Formula; Space group; Case; Method; Remark; Voltage for one added Na atom [V]
inverse spinel magnesium gallium oxide; No. 74; Na interstitial; DFT (r2SCAN); may include the filling of a band; -3.11
copper manganese arsenide; No. 62; Na interstitial; DFT (r2SCAN); may include the filling of a band; -2.29